Simulation summary

## MoC in P-6m2, H trapped at a vacancy of C, H next to 6 Mo and 8 C, including the vacancy's formation, H taken from H2 gas, removed C referred to the pure element
PBEsol on rescaled r2SCAN geometries results
remark: not checked against measurements
solution energy without ZPE correction: 1.93 eV
ΔE_sol (with r2SCAN ZPE correction): 1.93 eV

## normal-density SiO2 continuous random network generated by bond switching, one N2 molecule, at the minimum-energy site of one simulation cell, centre 3.06 Å from the closest atom of the guest-free glass, closest contact N···O = 2.94 Å
rev-vdW-DF2 on r2SCAN+rVV10 geometries results
remark: not checked against measurements; the glass is a bond-switching model
solution energy (relative to the free gas, negative if bound): -0.24 eV

## Ti2N in P42/mnm, oxygen interstitial defect (O_i), lowest-energy site, O coordinated by 6 Ti and 2 N, O from H2O with H2 as by-product
RPBE on rescaled r2SCAN geometries results
remark: not checked against measurements
solution energy without ZPE correction: -1.11 eV
ΔE_sol (with r2SCAN ZPE correction): -1.32 eV

## single Al impurity atom in low-density glassy SiO2, net charge 0, mean of per-cell minimum-energy sites
r²SCAN results
remark: not checked against measurements; the glass is a bond-switching model
incorporation energy with respect to bulk Al: 1.86 eV
insertion energy relative to an isolated Al atom: -1.73 eV

## HfN in Fm-3m, nickel substitutional on nitrogen (Ni_N)
r²SCAN results
remark: not checked against measurements
solution energy of Ni relative to bulk Ni and N2: 4.81 eV

## amorphous hydrogenated silicon carbonitride (a-SiCN:H) containing 39 at.% hydrogen (Si36N22C28H54 model), one Ar atom, at the minimum-energy site of one simulation cell, centre 2.94 Å from the closest atom of the guest-free glass, closest contact Ar···H = 2.95 Å
PBE0-D3(BJ) on r2SCAN+rVV10 geometries results
remark: not checked against measurements; the glass is a bond-switching model
solution energy (relative to the free gas, negative if bound): -0.25 eV

## TiSi2 in Fddd, bound H–vacancy pair, with the vacancy on the Ti site,, 2 Si and 1 Ti around the H atom, energy to form the vacancy counted, H2 gas as the H source, removed Ti placed in a pure Ti reservoir
RPBE on rescaled r2SCAN geometries results
remark: not checked against measurements
solution energy without ZPE correction: 4.25 eV
ΔE_sol (with r2SCAN ZPE correction): 4.29 eV

## H-free amorphous silicon oxycarbide with 9 at.% C (Si42C10O64 model), one Kr atom, at one cell's lowest site, centred 3.46 Å from the nearest atom of the undisturbed glass, closest contacts Kr to O 3.47 Å and Kr to O 3.49 Å
rev-vdW-DF2 on r2SCAN+rVV10 geometries results
remark: not checked against measurements; the glass is a bond-switching model
solution energy (relative to the free gas, negative if bound): -0.34 eV

## CoAl in Pm-3m, S trapped at a vacancy of Al, S next to 8 Co and 6 Al, including the vacancy's formation, S taken from H2S with release of H2, removed Al referred to the pure element
PBEsol on rescaled r2SCAN geometries results
remark: not checked against measurements; run without spin, though r2SCAN would give the crystal moments
solution energy without ZPE correction: 2.58 eV
ΔE_sol (with r2SCAN ZPE correction): 2.48 eV

## hydrogenated amorphous silicon carbonitride (SiCN:H) with 21% H (modelled as Si46N32C26H28), one HCl molecule, at one cell's lowest site, centred 2.26 Å from the nearest atom of the undisturbed glass, closest contact H to C 1.90 Å
PBE0-D3(BJ) on r2SCAN+rVV10 geometries results
remark: not checked against measurements; the glass is a bond-switching model; for the intact gas, which may also react with the glass
solution energy (relative to the free gas, negative if bound): -0.06 eV

## porous organosilica glass (SiCOH) with Me/Si = 2/3 (simulation cell: Si27C18O45H54), one H2 molecule, at the minimum-energy site of one simulation cell, centre 3.03 Å from the closest atom of the guest-free glass, closest contact H···O = 2.82 Å
r2SCAN+rVV10 results
remark: not checked against measurements; the glass is a bond-switching model
solution energy (relative to the free gas, negative if bound): -0.08 eV
zero-point energy correction to the solution energy: 0.05 eV

## Ta4N3 in I4/mmm, interstitial W, an ordered alloy
RPBE on r2SCAN geometries results
remark: not checked against measurements
E_sol(W) vs. bulk W: 8.73 eV

## single Co impurity atom in fluorosilicate glass (FSG) (SiOF) with 7% F, in charge state +2, EF = (E_VBM + E_CBM)/2, averaged over the most favourable site per cell
HSE06 on r2SCAN geometries results
remark: not checked against measurements; the glass is a bond-switching model
insertion energy relative to an isolated Co atom: -0.76 eV

## Al3Sc in Pm-3m, bound S–vacancy pair, with the vacancy on the Sc site,, S coordinated by 4 Al and 1 Sc, vacancy formation energy included, S from H2S releasing H2, removed Sc referenced to elemental Sc
PBEsol on rescaled r2SCAN geometries results
remark: not checked against measurements
solution energy without ZPE correction: 2.72 eV
ΔE_sol (with r2SCAN ZPE correction): 2.63 eV

## Si2N2O (amorphous), one H2 molecule, at the minimum-energy site of one simulation cell, centre 2.7 Å from the closest atom of the guest-free glass, closest contact H···N = 2.36 Å
r2SCAN+rVV10 results
remark: not checked against measurements; a learned potential made the glass
solution energy (relative to the free gas, negative if bound): -0.07 eV
zero-point energy correction to the solution energy: 0.10 eV

## Si32C16O48H32 supercell representing OSG (SiCOH) with one CH2 bridge per three oxygen bridges, one N2 molecule, at the minimum-energy site of one simulation cell, centre 3.03 Å from the closest atom of the guest-free glass, closest contact N···H = 2.81 Å
r2SCAN on r2SCAN+rVV10 geometries results
remark: not checked against measurements; the glass is a bond-switching model
solution energy (relative to the free gas, negative if bound): -0.06 eV

## amorphous Si4O5N2, one NH3 molecule, at one cell's lowest site, centred 2.17 Å from the nearest atom of the undisturbed glass, closest contact N to Si 1.98 Å
r2SCAN on r2SCAN+rVV10 geometries results
remark: not checked against measurements; a learned potential made the glass
solution energy (relative to the free gas, negative if bound): -0.80 eV

## NiSi in Pnma, molybdenum substitutional on nickel (Mo_Ni)
PBEsol on r2SCAN geometries results
remark: not checked against measurements
E_sol(Mo), μ_Mo = E_bulk(Mo), μ_Ni = E_bulk(Ni): 1.62 eV

## ScAl in Pm-3m, interstitial Cl, most stable site, Cl next to 2 Al and 4 Sc, Cl taken from Cl2 gas
PBEsol on rescaled r2SCAN geometries results
remark: not checked against measurements
solution energy without ZPE correction: 0.72 eV
ΔE_sol (with r2SCAN ZPE correction): 0.76 eV

## amorphous carbon hydrogenated to 36 at.% H (model composition C96H54), one Xe atom, at the minimum-energy site of one simulation cell, centre 2.94 Å from the closest atom of the guest-free glass, closest contact Xe···H = 2.96 Å
rev-vdW-DF2 on r2SCAN+rVV10 geometries results
remark: not checked against measurements; the glass is a bond-switching model
solution energy (relative to the free gas, negative if bound): -0.43 eV

## Pd in Fm-3m, bound vacancy–sulfur pair, S coordination: 8 Pd, incl. E_f(vacancy), S source: S2 gas
r2SCAN+rVV10 on rescaled r2SCAN geometries results
remark: not checked against measurements; run without spin, though r2SCAN would give the crystal moments
solution energy without ZPE correction: -0.73 eV
ΔE_sol (with r2SCAN ZPE correction): -0.72 eV

## CuAl2 in I4/mcm, zinc substitutional on aluminum (Zn_Al), chemical-potential range limited by precipitation of the pure elements or by vacancies forming spontaneously, without other compounds as competing phases
RPBE on r2SCAN geometries results
remark: not checked against measurements
heat of solution of bulk zinc at the Cu-rich limit: 0.11 eV
heat of solution of bulk zinc at the Al-rich limit: 0.34 eV

## Ta2N in P-31m, bound O–vacancy pair, with the vacancy on the N site,, lowest-energy V_N site, O neighbors: 6 Ta, incl. E_f(V_N), μ_O from O2(g), μ_N from pure N
r²SCAN results
remark: not checked against measurements
solution energy without ZPE correction: -0.31 eV
E_sol (with ZPE): -0.28 eV

## amorphous SiBCN (hydrogen content 8 at.%, cell composition Si28B24N54C8H10), one Ar atom, at the minimum-energy site of one simulation cell, centre 2.98 Å from the closest atom of the guest-free glass, closest contact Ar···H = 2.99 Å
rev-vdW-DF2 on r2SCAN+rVV10 geometries results
remark: not checked against measurements; the glass is a bond-switching model
solution energy (relative to the free gas, negative if bound): -0.27 eV

## extra Ga atom in amorphous sp²-bonded BN, in charge state +3, EF = (E_VBM + E_CBM)/2, averaged over the most favourable site per cell
PBEsol on r2SCAN geometries results
remark: not checked against measurements; the glass is a bond-switching model; the glass settled further in some cells; charge or spin leaves the guest in some cells; an electronic state is unsure; this method may prefer other sites
incorporation energy with respect to bulk Ga: 3.47 eV
insertion energy relative to an isolated Ga atom: 0.41 eV

## NiAl in Pm-3m, F trapped at a vacancy of Al, F next to 2 Al, one Ni atom moved from its own site to a site of Al, including the vacancy's formation, F taken from F2 gas, removed Al referred to the pure element
r2SCAN+rVV10 on rescaled r2SCAN geometries results
remark: not checked against measurements
solution energy without ZPE correction: 0.40 eV
ΔE_sol (with r2SCAN ZPE correction): 0.41 eV

## amorphous SiOCN with 11% H (modelled as Si40O40N18C10H14), one N2 molecule, at one cell's lowest site, centred 3.18 Å from the nearest atom of the undisturbed glass, closest contact N to H 2.84 Å
rev-vdW-DF2 on r2SCAN+rVV10 geometries results
remark: not checked against measurements; the glass is a bond-switching model; for the intact gas, which may also react with the glass
solution energy (relative to the free gas, negative if bound): -0.34 eV

## TiN in Fm-3m, bound Ar–vacancy pair, with the vacancy on the N site,, Ar with 6 Ti and 12 N neighbors, including vacancy formation, chemical potentials from gaseous Ar and pure N
r²SCAN results
remark: not checked against measurements
solution energy without ZPE correction: 11.22 eV
E_sol (with ZPE): 11.27 eV

## CoSi2 in Fm-3m, Na on Co's site, rich limits set by the pure elements or spontaneous vacancies, ignoring other compounds
PBEsol on r2SCAN geometries results
remark: not checked against measurements
heat of solution of bulk sodium at the Co-rich limit: 5.17 eV
heat of solution of bulk sodium at the Si-rich limit: 3.44 eV

## Cu in Fm-3m, interstitial B, most stable site, B next to 6 Cu, B taken from B2H6 with release of H2
PBEsol on rescaled r2SCAN geometries results
remark: the same calculation in r2SCAN missed its lab check on heats of solution
solution energy without ZPE correction: 1.77 eV
ΔE_sol (with r2SCAN ZPE correction): 1.44 eV

## single Sn atom inserted into an organosilicate glass network (SiCOH) with a 2:3 ratio of methyl groups to Si atoms, net charge 0, mean of per-cell minimum-energy sites
r²SCAN results
remark: not checked against measurements; the glass is a bond-switching model
incorporation energy with respect to bulk Sn: 2.14 eV
insertion energy relative to an isolated Sn atom: -0.99 eV

## Ni3Si in Pm-3m, boron interstitial defect (B_i), ground-state site, B–Ni coordination number 6, boron uptake from B2H6 with H2 evolution
PBEsol on rescaled r2SCAN geometries results
remark: not checked against measurements
solution energy without ZPE correction: 0.85 eV
ΔE_sol (with r2SCAN ZPE correction): 0.56 eV